Simulation summary

monoclinic MoSn7O16 in C2 was studied in GGA-PBEsol, where its volumetric mass density equals 6.86 g/cm3, its energy above the lowest-energy combination of other phases equals 58 meV atom⁻¹ and its total density of states (TDOS) at EF equals 0.14 per eV per atom. tetragonal In2CdGeSb4 in I-42m was studied in the study of doping limits (r2SCAN, against HSE06's band edges), where its upper limit of the Fermi level under n-type doping, measured down from the CBM equals -0.143 eV and its VBM-referenced Fermi energy at the hole-doping limit equals -0.02 eV. Interstitial O (O_i) in cubic Co10FeB3 in Fm-3m was studied in r²SCAN, where its O binding energy (one added atom) equals 0.81 eV, its V(host + one O atom) − V(host) equals 7.1 Å³ and its change in the cell's net magnetic moment due to a single oxygen interstitial equals -0.31 μB. tetragonal Nb2Ta2Ti in I4/mmm was studied in r²SCAN, where its shear elastic modulus equals 35 GPa and its Young's modulus (Y) equals 99 GPa. Within r2SCAN+rVV10, orthorhombic SnPdSe2 in Pmn2_1 is found to have a ΔEf of -0.43 eV atom⁻¹. hexagonal TaRaS3 in P6_3/mmc was studied in r2SCAN+rVV10, where its ΔEf equals -1.77 eV atom⁻¹. The (0001) surface plane of trigonal rubidium thulium double tungstate in P-3m1 was studied in r²SCAN, where its r²SCAN adsorption energy E_ads of molecularly adsorbed H2 equals -0.08 eV. Within r²SCAN, hexagonal OsNd6Te2 in P-62m is found to have a V/N of 29.4 Å^3/atom. A neutral Te vacancy (V_Te) in rhombohedral Bi2GeTe4 in R-3m was studied in r2SCAN+rVV10, where its total magnetic moment difference (cell with one vacancy minus perfect cell) equals 0.00 μB. Within r²SCAN, a neutral Se vacancy (V_Se) in orthorhombic Cu2SrGeSe4 in Ama2 is found to have a total magnetic moment difference (cell with one vacancy minus perfect cell) of 0.00 μB. Within r²SCAN, monoclinic Pt3OsSi4 in Pm is found to have a V/N of 14.8 Å^3/atom. Within r²SCAN, the (103) surface of LaAgOSe in P4/nmm is found to have a specific surface energy of 0.75 J/m^2. The (2 0 1) surface plane of orthorhombic SnPd5Mg2 in Pbam was studied in the study of adsorption in HSE06+D4 (starting from r2SCAN's structures), where its ΔE_ads of C (HSE06-D4) equals 3.29 eV, its CH3 adsorption energy (HSE06+D4) equals 0.50 eV and its HSE06+D4 adsorption energy difference ΔE_C* − ΔE_CH3* equals 2.78 eV. orthorhombic AlLu3O6 in Cmc2_1 was studied in HSE, where its computed minimum vertical gap between the valence and conduction bands equals 5.89 eV. Interstitial N (N_i) in orthorhombic Ga3Ca2 in Fdd2 was studied in r²SCAN, where its N binding energy (one added atom) equals 0.44 eV, its V(host + one N atom) − V(host) equals 5.4 Å³ and its change in the cell's net magnetic moment due to a single nitrogen interstitial equals 0.00 μB. B2 IrY in Pm-3m was studied in revTPSS, where its magnetization M equals 0.00 μ_B/atom. Within HSE, monoclinic Al2Ga2GeO8 in C2/m is found to have a computed VBM–CBM gap of 4.97 eV. tetragonal HfBaN2 in P4/nmm was studied in GGA-PBEsol, where its ΔEf equals -1.44 eV atom⁻¹. Within the study of doping limits (r2SCAN+rVV10, against HSE06's band edges), rhombohedral Al4CdP4Se in R3m is found to have an upper limit of the Fermi level under n-type doping, measured down from the CBM of 0.172 eV and a VBM-referenced Fermi energy at the hole-doping limit of 0.67 eV. Within HSE, tetragonal ZnLi2SiS4 in I-4 is found to have a computed minimum vertical gap between the valence and conduction bands of 4.53 eV. Within r²SCAN, orthorhombic In2CdGeN4 in Pmn2_1 is found to have a ΔEf of -0.10 eV atom⁻¹. (NH4)8Ti(TeBr6)3Br6 in Pm-3m was studied in HSE06+D3, where its computed VBM–CBM gap equals 2.22 eV. Within r2SCANh, a neutral Te vacancy (V_Te) in cubic Na3SbTe3 in P2_13 is found to have a total magnetic moment difference (cell with one vacancy minus perfect cell) of 0.00 μB. orthorhombic SiS2 in Ibam was studied in r2SCAN+rVV10, where its volumetric mass density equals 2.10 g/cm3, its energy above the lowest-energy combination of other phases equals 7 meV atom⁻¹ and its crystal binding energy relative to isolated atoms equals 4.40 eV atom⁻¹. In experiments on SiS2 (Ibam), the density is 2020 kg/m³ (298 K) and the cohesive energy is 4.21 eV per atom (heats of formation).